L12 Fe3Pt (Pm-3m), W substituting for Pt, 1 in 8 / PBEsol / length of lattice vector a 3.660 angstrom / avg. dopant–NN distance (12 neighbors) 2.571 angstrom / volumetric strain based on volume per atom -1.111 %
Ta2WN3 (P3), Hf substituting for W, 1 in 6 / r²SCAN / length of lattice vector a 5.185 angstrom / unit-cell parameter c 2.904 angstrom / avg. dopant–NN distance (6 neighbors) 2.198 angstrom / volumetric strain based on volume per atom 0.698 %
Ta3W2Mo4 (P-3m1), Ti_Ta center (14-fold site), 1 in 12 / r²SCAN / length of lattice vector a 4.512 angstrom / unit-cell parameter c 8.311 angstrom / avg. dopant–NN distance (14 neighbors) 2.950 angstrom / volumetric strain based on volume per atom -0.352 %
FeAl6 (Cmcm), Sc substituting for Al (site 2 of 3), 1 in 24 / r²SCAN / length of lattice vector a 7.425 angstrom / unit-cell parameter b 6.495 angstrom / unit-cell parameter c 8.660 angstrom / avg. dopant–NN distance (11 neighbors) 2.834 angstrom / volumetric strain based on volume per atom 1.683 %